Computed values

formula & functional & remark & valence offset (film less substrate) [eV] & conduction offset (film less substrate) [eV] \\
\hline
Cmcm InBr(010)/Pa$\bar{3}$ MgSe$_2$(100) stack & r²SCAN+rVV10 with HSE06 band edges & - & 1.16 & -0.20 \\
I4/mmm Ba$_2$ZnN$_2$(001)/Fd$\bar{3}$m Ge(100) stack & r²SCAN+rVV10 with HSE06 band edges & - & -1.08 & -0.57 \\
I$\bar{4}$2d ZnSnP$_2$(100)/I4mm BaSrTi$_2$O$_6$(110) [perovskite (100)] stack & r²SCAN+rVV10 with HSE06 band edges & - & 1.88 & 0.29 \\
I-42d ZnSiAs2(110) on Pnma Sb2S3(100) & r²SCAN+rVV10 with HSE06 band edges & - & 0.84 & 0.75 \\
P6$_3$mc AlN(10$\bar{1}$0)/P6$_3$/mmc LiO(10$\bar{1}$0) stack & r²SCAN+rVV10 with HSE06 band edges & - & 0.12 & 1.41 \\
I$\bar{4}$2d AgInS$_2$(101)/I$\bar{4}$2d AgGaSe$_2$(101) stack & r²SCAN+rVV10 with HSE06 band edges & not checked against measurements & -0.35 & -0.28 \\
Pm-3m RbCaF3(100) on Fm-3m LiCl(100) & r²SCAN+rVV10 with HSE06 band edges & - & -2.83 & -2.00 \\
Fd$\bar{3}$m Si(111)/R$\bar{3}$c IrF$_3$(0001) stack & r²SCAN+rVV10 with HSE06 band edges & - & 1.65 & -0.47 \\
R3m InSe(0001)/I4/mmm Ba$_2$ZnN$_2$(101) stack & r²SCAN+rVV10 with HSE06 band edges & - & -1.00 & -1.06 \\
Pm-3m TlBr(110) on R3m InSe(0001) & r²SCAN+rVV10 with HSE06 band edges & - & -0.12 & 0.61 \\
P$\bar{4}$m2 InGaSb$_2$(100) [zincblende (110)]/P4$_2$/mnm MgSb$_2$O$_6$(100) stack & r²SCAN+rVV10 with HSE06 band edges & - & 3.47 & 0.31 \\
Ia$\bar{3}$ La$_2$O$_3$(110)/Fm$\bar{3}$m GeTe(110) stack & r²SCAN+rVV10 with HSE06 band edges & - & -3.32 & 1.31 \\